| formula | symmetry | case | theory | remark | result |
|---|---|---|---|---|---|
| intermetallic Zr₂Rh₂Ag | P4/mbm | Hf replacing Zr (HfZr), site fraction 1/12 | HSE | - | ΔE_sub -0.05 eV |
| intermetallic CsNa₂Bi(101̄0) | P3̄m1 | 9.7 Å thin film | LDA | doubtful | workfunction 2.10 eV |